Computed values

compound	space group	theory	bulk modulus K [GPa]
ZrInAl	I4_1/amd	GGA-PBEsol	102
BaAgBi	P6_3/mmc	r²SCAN	38